At the r2SCAN+rVV10 level, CrCoF6 (space group R-3) shows a V/N of 11.2 Å3/atom.
At the PET-OMat-S (machine-learned potential) level, Nb3Ru4Zn (space group R-3m) shows a V/N of 15.5 Å3/atom.